| Formula | Space group | Functional | Result |
|---|---|---|---|
| YbLi2GeO2S2 | C2 | r²SCAN | size of the Ge NMR quadrupolar coupling C_Q 17.5 MHz; highest Ge NQR frequency 2.84 MHz; V_zz(O) 8.36 ×10²¹ V/m²; electric field gradient asymmetry η at the oxygen nucleus 0.09; size of the O NMR quadrupolar coupling C_Q 5.17 MHz; highest O NQR frequency 1.55 MHz |
| K2CoCr4O14·2H2O | P-1 | r2SCAN+U | size of the Co NMR quadrupolar coupling C_Q 98.6 MHz; highest Co NQR frequency 20.8 MHz |